DFT results

According to PET-OMat-S (machine-learned potential), SnSi2Ge3 [I-4m2, tetragonal] has a ΔHf of 0.1 eV per atom.
At the DFT-PBE level, the (001) facet of ZrSi2 (zirconium disilicide) [Cmcm, orthorhombic] (7.4 Å film) shows a specific surface energy of 1.5 J m-2.
According to MACE-MPA-0 (machine-learned potential), TaTi3Zn2Si2 [Fmm2, orthorhombic] has a Voigt–Reuss–Hill shear modulus of 60.70 GPa, an isotropic Young's modulus in the Voigt–Reuss–Hill (VRH) scheme of 161.0 GPa, a max. Γ phonon freq. (computed cell) of 331.1 cm-1 and an energy relative to the composition-weighted average of Ti2ZnSi and Ta2ZnSi in their Pmmm forms of -13.17 meV atom⁻¹.
According to DFT-PBE, a (010)-oriented CrB-type YGe surface (10.8 Å film) has a mean nearest-neighbor separation of 2.856 Å, a slab thickness d between the centres of the outermost atoms of 8.159 Å and a minimum nearest-neighbour distance of 2.752 Å.